harmonic transition-state theory on rev-vdW-DF2 gives the loss of one H atom from adsorbed CH2 to the Rh(111) surface, leaving CH* and H* (remark: this method missed its lab check on barriers) a log10 of the forward rate constant in s⁻¹ (200 °C) of 12.9, a log10 of the forward rate constant in s⁻¹ (300 °C) of 13.0, a log10 of the forward rate constant in s⁻¹ (400 °C) of 13.0 and a log10 of the backward rate constant in s⁻¹ (300 °C, per site at unit coverages) of 7.5.

ωB97M-V//ωB97X-D3(BJ) predicts that the removal of one oxygen atom from an isolated WOF4(AsH3) molecule to leave WF4(AsH3) (remark: not checked against measurements) has a bond dissociation energy at 0 K of 6.96 eV.